Calculated properties

## Fe13Co2(10-1) surface (space group C2/m, no. 12)
r2SCAN results
work function: 4.04 eV

## PrCuGe2(001) surface (space group Cmcm, no. 63)
r2SCAN results
work function: 3.84 eV

## TiSnSb(010) surface (space group Fddd, no. 70)
r2SCAN results
work function: 4.09 eV

## Na13Pb2(212) surface (space group P-1, no. 2)
r2SCAN results
work function: 2.98 eV

## NbNiAl(031) surface (space group Imma, no. 74)
r2SCAN results
work function: 4.11 eV

## osmium digermanide(111) surface (space group C2/m, no. 12)
r2SCAN results
work function: 4.84 eV

## L12 Mn3Sb(110) surface
r2SCAN results
work function: 3.74 eV

## HfCuSi2(111) surface (space group P4/nmm, no. 129)
r2SCAN results
work function: 4.46 eV

## Th2TiAl3(01-12) surface (space group R-3m, no. 166)
r2SCAN results
work function: 3.47 eV

## FeAl6 (space group Cmcm), (201) surface, no spin
r2SCAN results
work function: 4.17 eV

## orthorhombic yttrium nickelate(121) surface
r2SCAN results
work function: 5.91 eV

## Fe8Pt(110) surface (space group I4/mmm, no. 139)
r2SCAN results
work function: 4.85 eV

## Fe5Ge2(111) surface (space group C2/m, no. 12)
r²SCAN+rVV10 results
work function: 4.36 eV

## TiRh8(411) surface (space group I4/mmm, no. 139)
r2SCAN results
work function: 4.70 eV

## Ba3Ta5O15(110) surface (space group P4/mbm, no. 127)
r2SCAN results
work function: 2.44 eV

## HfCuSiAs (space group P4/nmm), (102) surface
r2SCAN results
work function: 4.23 eV

## Ca3Ni7B2(10-11) surface (space group R-3m, no. 166), non-spin-polarized
r2SCAN results
work function: 2.91 eV

## Ti3CuGa2 (space group Cmmm), (151) surface
r2SCAN results
work function: 4.08 eV

## Tc2FeAl3 (space group Pmmm), (103) surface
r2SCAN results
work function: 4.53 eV

## ThCo2Ni3 (space group Cmmm), (130) surface
r2SCAN results
work function: 3.83 eV

## Sc2Al(10-12) surface (space group P63/mmc, no. 194)
r2SCAN results
work function: 3.66 eV

## ScCdIn2(110) surface (space group P4/mmm, no. 123)
r²SCAN+rVV10 results
work function: 4.03 eV

## ω-zirconium(30-31) surface
r2SCAN results
work function: 3.24 eV
experiment: Zr (P63/mmc): work function 4 eV (polycrystal, preferred literature value)

## CaB2C4(100) surface (space group Amm2, no. 38)
r2SCAN results
work function: 2.58 eV